Calculated properties

a non-defective Si–O linkage near the a-SiO₂/a-InGaZnO₄ heterointerface (model 2) (0.8 Å into the amorphous SiO2 from interface 2, total charge 0, reaction: Si-O + H2O → Si-OH + H-O) was studied in r²SCAN (remark: one path at one site in one model; an end point may not be fully relaxed; more than one step, with one saddle converged; the path dips below its end; only H's modes are counted, with one too many at the saddle; not checked against measurements), where its zero-point vibrational energy (ZPVE) correction to the forward barrier height, with H equals -0.013 eV, its ZPE correction to the forward barrier (D) equals -0.009 eV, its ZPE correction to the reverse activation energy (H) equals 0.010 eV, its zero-point vibrational energy correction to the reverse activation barrier, deuterium isotope equals 0.007 eV, its zero-point energy correction to the reaction energy, with hydrogen equals -0.023 eV and its change in reaction energy due to zero-point energy, deuterated equals -0.017 eV.